Cu4Mg2SiGeS8 in Pm / HISS / average volume per atom 19.1 Å³/atom
CdSn3O4 in Amm2 / r²SCAN+rVV10 / average volume per atom 16.8 Å³/atom
In2AlN3 in P-3m1, at 6 GPa / PET-OMat-S (machine-learned potential) / average volume per atom 11.1 Å³/atom
B2Al4P5As in P3m1 / PBEsol / average volume per atom 17.8 Å³/atom
KGeO6I in P312, +1.2% uniaxial strain along [1-100] / optB88-vdW / average volume per atom 15.5 Å³/atom
Cd2Fe3Si in R-3m, +2.4% biaxial strain in the (0001) plane / SevenNet-0 (machine-learned potential) / average volume per atom 14.9 Å³/atom
B2 CoAl in Pm-3m / HSE06 / average volume per atom 11.1 Å³/atom
calcium trisulfide in P-421m / PET-OMAD-S (machine-learned potential) / average volume per atom 19.3 Å³/atom